DFT results

1. HfV2Si6 [C222]: r²SCAN density of states within about 0.2 eV of the Fermi level 0.283 states/eV per atom
2. tetragonal CsO2 [I4/mmm, No. 139]: rSCAN density of states within about 0.2 eV of the Fermi level 2.294 states/eV per atom, mean Fermi velocity 0.937 10⁵ m/s